Co2NiAl (space group No. 119), neutral V_{Ni} center, 32-atom cell, from the pure elements; r²SCAN (remark: doubtful: it includes the strain energy of another functional's geometry); defect formation energy 1.5 eV
LaAg3Zn2 (space group P6/mmm), neutral Ag vacancy, 36-atom cell, from the pure elements; optPBE-vdW (remark: doubtful: it includes the strain energy of another functional's geometry); defect formation energy 0.7 eV
LaRh2CoGa4 (space group R-3m), neutral Rh interstitial, 32-atom cell, from the pure elements; N12 (remark: doubtful: it includes the strain energy of another functional's geometry); defect formation energy 0.3 eV
TaMo4Si3 (space group No. 15), neutral Mo_{Si} center (next to 8 Mo and 2 Si), 32-atom cell, from the pure elements; r²SCAN; defect formation energy 2.8 eV
Ti4P3 (space group I-43d), neutral P interstitial, 28-atom cell, P-rich; MACE-MPA-0 (machine-learned potential); defect formation energy 3.9 eV
LiSrBi (space group No. 62), neutral Bi_{i} center, 24-atom cell, from the pure elements; AM05; defect formation energy 2.5 eV
FrYPo2 (space group No. 194), neutral H_{i} center, 32-atom cell, from the pure elements; GGA-PBEsol; defect formation energy 1.2 eV
LaCo2B2 (space group I4/mmm), neutral La vacancy, 25-atom cell, from the pure elements; DFT-LDA (remark: doubtful: it includes the strain energy of another functional's geometry); defect formation energy 4.0 eV
Na2BiSbTe4 (space group No. 10), neutral Sb_{Bi} center, 32-atom cell, from the pure elements; r2SCAN+D3(BJ)-ATM+SOC (remark: doubtful: it includes the strain energy of another functional's geometry); defect formation energy 0.2 eV
ordered ZnS0.25Te0.75 (space group No. 1), neutral V_{Te} center (site 2 of 3), 32-atom cell, from the pure elements; vdW-DF-cx (remark: doubtful: it includes the strain energy of another functional's geometry); defect formation energy 3.0 eV
Sc5TiAs6 (space group No. 12), neutral V_{Sc} center (site 2 of 3), 36-atom cell, from the pure elements; r2SCAN+SOC (remark: doubtful: it includes the strain energy of another functional's geometry); defect formation energy 4.5 eV
CaAlF6 (space group No. 225), neutral Ca_{Al} center, 32-atom cell, from the pure elements; DFT-LDA (remark: doubtful: it includes the strain energy of another functional's geometry); defect formation energy 5.9 eV